{"formula": "clean TiN(100) surface", "case": "full inhibitor layer of ethanol (bound by EtOH → C2H5O* + ½ H2), 6.7 molecules per nm² in a 1.78 nm² surface cell", "xc": "RPBE//r²SCAN+rVV10", "remark": "r2SCAN+rVV10 missed its lab check on layers' densities and losses", "reaction energy per molecule, averaged over the layer [eV]": -0.45, "reaction energy for re-adsorption of the most weakly bound molecule [eV]": 0.21}